Simulation summary

crystal  symmetry  method  remark  result
SrLa2S2F4  I4/mmm  r2SCAN meta-GGA  -  high-frequency dielectric constant 4.16; ε_0 − ε_∞ 9.58; refraction index 2.04; birefringence 0.283; below-gap reflectance 0.117; optical polarizability 19.9 Å³ per formula unit
SrZn(CN2)2  #63  HSE06 hybrid DFT  -  high-frequency dielectric constant 3.27; refraction index 1.81; birefringence 0.515; below-gap reflectance 0.083; optical polarizability 11.8 Å³ per formula unit
KCu3Te2  C2/m  HSE06 hybrid DFT  -  high-frequency dielectric constant 7.05; refraction index 2.66; birefringence 0.436; below-gap reflectance 0.205; optical polarizability 22.6 Å³ per formula unit
KInP2S7  C2  r2SCAN meta-GGA  -  high-frequency dielectric constant 4.51; refraction index 2.12; birefringence 0.296; below-gap reflectance 0.129; optical polarizability 36.3 Å³ per formula unit; max. polar LO freq. 631 cm^-1
CaLaAsTe  #160  r²SCAN and r²SCAN+rVV10  -  high-frequency dielectric constant 8.61; ε_0 − ε_∞ 8.81; refraction index 2.93; birefringence 0.125; below-gap reflectance 0.242; optical polarizability 21.1 Å³ per formula unit
ZnNi2TeO6  #58  r²SCAN+U and HSE06  has imaginary modes  high-frequency dielectric constant 4.07; refraction index 2.02; birefringence 0.074; below-gap reflectance 0.114; optical polarizability 13.2 Å³ per formula unit; max. polar LO freq. 878 cm^-1
CaCN2  R-3m  HSE06 hybrid DFT  -  high-frequency dielectric constant 3.11; refraction index 1.76; birefringence 0.461; below-gap reflectance 0.076; optical polarizability 5.71 Å³ per formula unit
Sr4Se3S  P4/mmm  r²SCAN and r²SCAN+rVV10  -  high-frequency dielectric constant 4.61; ε_0 − ε_∞ 5.76; refraction index 2.15; birefringence 0.001; below-gap reflectance 0.133; optical polarizability 30.9 Å³ per formula unit
Ga4SnS7  #7  HSE06 hybrid DFT  -  high-frequency dielectric constant 5.35; refraction index 2.31; birefringence 0.108; below-gap reflectance 0.157; optical polarizability 39.8 Å³ per formula unit
ZrSe2  #166  r²SCAN and r²SCAN+rVV10  -  high-frequency dielectric constant 10.0; ε_0 − ε_∞ 30.7; refraction index 3.17; birefringence 1.155; below-gap reflectance 0.270; optical polarizability 14.2 Å³ per formula unit
SrTiV2O8  #12  HSE06 hybrid DFT  -  high-frequency dielectric constant 3.91; refraction index 1.98; birefringence 0.142; below-gap reflectance 0.108; optical polarizability 20.2 Å³ per formula unit
BaSn4Te5  #71  r²SCAN and r²SCAN+rVV10  has imaginary modes  high-frequency dielectric constant 26.3; refraction index 5.13; birefringence 0.900; below-gap reflectance 0.454; optical polarizability 73.0 Å³ per formula unit; max. polar LO freq. 169 cm^-1